DFT results

Q: What does harmonic transition-state theory on RPBE//rev-vdW-DF2 give for the reaction CH3CH2OH* → CH2CH2OH* + H* on Ru(0001) precovered with 5.9 CH3 per nm² (1.02 nm² cell) (remark: the reactant is unbound in this method, so this means little)?
A: The log10(k_1/s⁻¹), forward step, T = 200 °C is 0.1, the log10(k_1/s⁻¹), forward step, T = 300 °C is 2.1 and the log10(k_1/s⁻¹), forward step, T = 400 °C is 3.6.

Q: What does harmonic transition-state theory on r2SCAN+rVV10//rev-vdW-DF2 give for the bond-breaking step MoOF4* → MoF4* + O* on zinc-precovered molybdenum (110), 14.3 Zn nm⁻² (lateral cell area: 1.12 nm²) (remark: the same calculation in rev-vdW-DF2 missed its lab check on clean surfaces' barriers; DFT didn't follow the whole path; may be too fast, as any rise to the separated fragments isn't counted)?
A: The log10(k_1/s⁻¹), forward step, T = 200 °C is -6.1, the log10(k_1/s⁻¹), forward step, T = 300 °C is -2.8, the log10(k_1/s⁻¹), forward step, T = 400 °C is -0.6 and the log10 of the reaction probability per incident gas molecule at 300 °C is -2.2.

Q: What does harmonic transition-state theory on r2SCAN+rVV10//rev-vdW-DF2 give for RhCl(PF3)2(a) → RhCl(PF3)(a) + PF3(a) on Rh(211) precovered with 7.3 × 10¹⁴ CO/cm² (lateral cell area: 1.78 nm²) (remark: the same calculation in rev-vdW-DF2 missed its lab check on clean surfaces' barriers; it may split as it lands; the slab's lower magnetic state isn't used; may be too fast, as any rise to the separated fragments isn't counted)?
A: The log10(k_1/s⁻¹), forward step, T = 200 °C is 11.6, the log10(k_1/s⁻¹), forward step, T = 300 °C is 11.7 and the log10(k_1/s⁻¹), forward step, T = 400 °C is 11.8.

Task: estimate the harmonic transition-state theory on optB88-vdW//rev-vdW-DF2 result for the reaction Ir(MeCp)(cod)* → Ir(MeCp)* + cod* on Ir(211) precovered with 7.7 CO per nm² (1.82 nm² cell, cod: 1,5-cyclooctadiene) (remark: the same calculation in rev-vdW-DF2 missed its lab check on clean surfaces' barriers; a lower path may have been missed; DFT didn't follow the whole path; may be too fast, as any rise to the separated fragments isn't counted).
Answer: log10(k_1/s⁻¹), forward step, T = 200 °C -3.7, log10(k_1/s⁻¹), forward step, T = 300 °C -0.9, log10(k_1/s⁻¹), forward step, T = 400 °C 1.1 and log10(reaction probability per collision from the gas) at 300 °C, site blocking by the layer ignored -7.7

Q: What does harmonic transition-state theory on optB88-vdW//rev-vdW-DF2 give for the reaction Ti(N(CH3)2)4* → Ti(N(CH3)2)3* + N(CH3)2* on Si-terminated C54-TiSi2(111) precovered with 7.7 CH3 per nm² (lateral cell area: 1.82 nm²) (remark: the same calculation in rev-vdW-DF2 missed its lab check on clean surfaces' barriers; the surface itself rearranges; the barrier may be too high, as the path starts above the reactants' lowest state; the layer rearranges into a higher form than its reference, and a lower one may exist; may be too fast, as any rise to the separated fragments isn't counted)?
A: The log10(k_1/s⁻¹), forward step, T = 200 °C is -14.5, the log10(k_1/s⁻¹), forward step, T = 300 °C is -10.3 and the log10(k_1/s⁻¹), forward step, T = 400 °C is -7.3.

Task: estimate the harmonic transition-state theory on optB88-vdW//rev-vdW-DF2 result for the reaction RhF6* → RhF5* + F* on Si-terminated MnP-type RhSi(011) (axes b < a < c) precovered with 3.8 N(CH3)2 per nm² (lateral cell area: 1.58 nm²) (remark: the same calculation in rev-vdW-DF2 missed its lab check on clean surfaces' barriers; the layer rearranges into a higher form than its reference, and a lower one may exist; may be too fast, as any rise to the separated fragments isn't counted).
Answer: log10(k_1/s⁻¹), forward step, T = 200 °C 10.8, log10(k_1/s⁻¹), forward step, T = 300 °C 11.2 and log10(k_1/s⁻¹), forward step, T = 400 °C 11.4

Q: What does harmonic transition-state theory on rev-vdW-DF2 give for the bimolecular surface step from Al(CH3CH(CH2)CH3)2* + NiCl2* to Al(CH3CH(CH2)CH3)2Cl* + NiCl* on NiAl(100) terminated by Al atoms (remark: this method missed its lab check on barriers)?
A: The log10 k_fwd (s⁻¹ per site, unit coverages) at 200 °C is 6.5, the log10 k_fwd (s⁻¹ per site, unit coverages) at 300 °C is 7.6, the log10 k_fwd (s⁻¹ per site, unit coverages) at 400 °C is 8.4 and the log10 of the site-normalized backward rate constant in s⁻¹ at unit coverages, 300 °C is 7.9.

Q: What does harmonic transition-state theory on optB88-vdW//rev-vdW-DF2 give for the reaction Al(hfac)I* → AlI* + hfac* on Al/Cu-terminated θ-CuAl2(101) (hfac: hexafluoroacetylacetonate) (remark: the same calculation in rev-vdW-DF2 missed its lab check on barriers; the surface itself rearranges)?
A: The log10(k_1/s⁻¹), forward step, T = 200 °C is -1.8, the log10(k_1/s⁻¹), forward step, T = 300 °C is 0.9, the log10(k_1/s⁻¹), forward step, T = 400 °C is 2.8 and the log10 of the site-normalized backward rate constant in s⁻¹ at unit coverages, 300 °C is 8.3.

Q: What does harmonic transition-state theory on RPBE//rev-vdW-DF2 give for the surface reaction MoO2Br2* + SiI3* → MoO2Br* + SiBrI3* on the Si-terminated (10-11) surface of hexagonal MoSi2 (remark: the surface itself rearranges; an adsorbate has partly split; close to its periodic image, so may depend on the cell's size; further bonds break past the saddle)?
A: The log10 k_fwd (s⁻¹ per site, unit coverages) at 200 °C is 0.2, the log10 k_fwd (s⁻¹ per site, unit coverages) at 300 °C is 2.3 and the log10 k_fwd (s⁻¹ per site, unit coverages) at 400 °C is 3.8.

Q: What does harmonic transition-state theory on optB88-vdW//rev-vdW-DF2 give for the reaction Cu(cyclo[CH2CH2CHCHCH2CHCHCH])* → Cu* + cyclo[CH2CH2CHCHCH2CHCHCH]* on Al/Cu-terminated η2-CuAl(001) (axes b < c < a) (remark: the same calculation in rev-vdW-DF2 missed its lab check on barriers; the saddle has no imaginary mode on a rigid slab)?
A: The log10(k_1/s⁻¹), forward step, T = 200 °C is 10.0, the log10(k_1/s⁻¹), forward step, T = 300 °C is 10.2, the log10(k_1/s⁻¹), forward step, T = 400 °C is 10.3 and the log10 of the site-normalized backward rate constant in s⁻¹ at unit coverages, 300 °C is 9.3.